DFT results

formula	space group	theory	calculated band gap Eg [eV]	experiment
BiSCl	P3m1	HSE06+D3	2.38	BiSCl (SbSI type, Pnma): band gap = 1.89 eV